Simulation summary

According to rev-vdW-DF2, Mo(CO)6 adsorbed on the clean Si-Co-Si-terminated CoSi2(111) surface (molecularly adsorbed at 0.91 per nm²) (remark: at best metastable, as a reacted form is lower in r2SCAN+rVV10) has a shortest bond from adsorbate C to surface Co of 1.78 Å.